| formula | space group | system | method | formation energy [eV] |
|---|---|---|---|---|
| HfZrTiGeO8 | I-4 | neutral Li interstitial, 24-atom cell, from the pure elements | MACE-MPA-0 (machine-learned potential) | -0.46 |
| tetragonal Ni6AlBi | P4/mmm, #123 | neutral Bi-site vacancy, 32-atom cell, μ_i = μ_i(pure element) | PET-OMat-S (machine-learned potential) | 1.71 |
| monoclinic Ga3Al2As4Sb | Cm, #8 | neutral antisite Sb on the Ga sublattice (site 1 of 3), 30-atom cell, μ_i = μ_i(pure element) | MACE-MPA-0 (machine-learned potential) | 1.58 |
| anti-La2O3-type Mg3Sb2 | - | neutral Cu interstitial defect, 45-atom supercell at -1.5% equibiaxial strain parallel to (0001), Mg-rich growth conditions | PET-OMat-S (machine-learned potential) | 0.47 |